First-principles data

DFT-r2SCAN run on amorphous In-Ga-Zn-O (In:Ga:Zn = 1:4:1), O atom (bonded to 3 Ga and 1 Zn; to 2 Ga and 1 Zn without the defect; 3.65 Å from the defect) at an O vacancy holding two H (charge +2; as one H on metal and a hydroxyl; the missing O was bonded to 3 Ga; nearest metals Ga at 1.5 Å, Zn at 2.9 Å, Ga at 3.0 Å, Ga at 3.0 Å and Ga at 3.0 Å) (remark: not checked against measurements; a learned potential made the glass; includes a lasting rearrangement of the glass; without the cell's charged background, about 0.2 eV higher per unit of positive charge; with the core hole its sign may differ) finished: ΔE_B(O 1s, initial state) with respect to the pristine-film O average = 0.24 eV, O 1s BE shift (initial state only, same atom, defective minus pristine) = 0.65 eV
DFT-r2SCAN run on amorphous In-Ga mixed oxide with a molar In-to-Ga ratio of 1:2, O atom (bonded to 2 Ga; 1.65 Å from the defect) at interstitial H (charge +1; as a hydroxyl; nearest metals Ga at 2.4 Å, In at 2.8 Å, Ga at 2.8 Å, In at 3.0 Å and Ga at 3.1 Å) (remark: not checked against measurements; a learned potential made the glass; without the cell's charged background, about 0.2 eV higher per unit of positive charge; with the core hole its sign may differ) finished: ΔE_B(O 1s, initial state) with respect to the pristine-film O average = -0.41 eV, O 1s BE shift (initial state only, same atom, defective minus pristine) = 0.56 eV
DFT-r2SCAN run on amorphous In-Ga mixed oxide with a molar In-to-Ga ratio of 3:1, O atom (neighbours In at 2.05 Å (which has 5 O), In at 2.09 Å (5 O), In at 2.19 Å (5 O); 2.44 Å from the defect) at interstitial H (charge -1; as H on metal; nearest metals In at 1.8 Å, In at 1.9 Å, In at 2.9 Å, In at 3.2 Å and In at 3.3 Å) (remark: not checked against measurements; a learned potential made the glass; usually not the lowest form at this charge; without the cell's charged background, about 0.2 eV higher per unit of positive charge; with the core hole its sign may differ) finished: ΔE_B(O 1s, initial state) with respect to the pristine-film O average = -0.62 eV, O 1s BE shift (initial state only, same atom, defective minus pristine) = -0.30 eV
DFT-r2SCAN run on amorphous In-Ga-Zn oxide (In:Ga:Zn = 1:1:4), O atom (bonded to 1 In, 1 Ga and 2 Zn; 3.22 Å from the defect) at interstitial H (charge -1; as a hydroxyl; nearest metals Zn at 2.5 Å, In at 2.6 Å, Zn at 2.9 Å, In at 2.9 Å and Zn at 3.4 Å) (remark: not checked against measurements; a learned potential made the glass; metals trap two of the electrons, and in HSE06 such forms are almost never as stable as charge +1; includes a lasting rearrangement of the glass; without the cell's charged background, about 0.2 eV higher per unit of positive charge; with the core hole its sign may differ) finished: ΔE_B(O 1s, initial state) with respect to the pristine-film O average = 0.21 eV, O 1s BE shift (initial state only, same atom, defective minus pristine) = 0.02 eV
DFT-r2SCAN run on amorphous Ga-Zn mixed oxide with a molar Ga-to-Zn ratio of 1:5, O atom (bonded to 2 Ga and 1 Zn; 2.96 Å from the defect) at an O vacancy with one H 2.8 Å away (charge -1; as H on metal; the missing O was bonded to 1 Ga and 2 Zn; the metals nearest to the vacant site are Zn at 1.5 Å, Ga at 1.6 Å, Zn at 1.9 Å, Zn at 3.2 Å and Zn at 3.5 Å) (remark: not checked against measurements; a learned potential made the glass; metals trap two of the electrons, and in HSE06 such forms are almost never as stable as charge +1; without the cell's charged background, about 0.2 eV higher per unit of positive charge; with the core hole its sign may differ) finished: ΔE_B(O 1s, initial state) with respect to the pristine-film O average = 0.17 eV, O 1s BE shift (initial state only, same atom, defective minus pristine) = 0.04 eV
DFT-r2SCAN run on low-density a-InGaZnO4 model with ρ = 5.53 g·cm⁻³, O atom (bonded to 1 Ga and 3 Zn; 3.76 Å from the defect) at interstitial H (charge +1; as a hydroxyl; nearest metals Ga at 2.3 Å, Zn at 2.4 Å, Zn at 2.5 Å, Zn at 2.5 Å and Ga at 2.9 Å) (remark: not checked against measurements; a learned potential made the glass; without the cell's charged background, about 0.2 eV higher per unit of positive charge; with the core hole its sign may differ) finished: ΔE_B(O 1s, initial state) with respect to the pristine-film O average = 0.17 eV, O 1s BE shift (initial state only, same atom, defective minus pristine) = 0.23 eV
DFT-r2SCAN run on amorphous In-Ga oxide (In:Ga = 1:5), O atom (bonded to 2 In and 2 Ga; 2.45 Å from the defect) at interstitial H (charge -1; as H on metal; nearest metals In at 1.8 Å, In at 2.0 Å, Ga at 2.8 Å, Ga at 2.8 Å and In at 3.2 Å) (remark: not checked against measurements; a learned potential made the glass; usually not the lowest form at this charge; includes a lasting rearrangement of the glass; without the cell's charged background, about 0.2 eV higher per unit of positive charge; with the core hole its sign may differ) finished: ΔE_B(O 1s, initial state) with respect to the pristine-film O average = 0.06 eV, O 1s BE shift (initial state only, same atom, defective minus pristine) = -0.38 eV
DFT-r2SCAN run on amorphous form of In2O3, O atom (neighbours In at 2.14 Å (which has 5 O), In at 2.15 Å (6 O), In at 2.21 Å (5 O), In at 2.38 Å (6 O); 2.42 Å from the defect) at an O vacancy (charge 0; the missing O was bonded to 4 In; nearest metals In at 2.0 Å, In at 2.2 Å, In at 2.5 Å, In at 2.5 Å and In at 3.4 Å) (remark: not checked against measurements; a learned potential made the glass; it may ionize in a larger cell; with the core hole its sign may differ) finished: ΔE_B(O 1s, initial state) with respect to the pristine-film O average = 0.04 eV, O 1s BE shift (initial state only, same atom, defective minus pristine) = 0.54 eV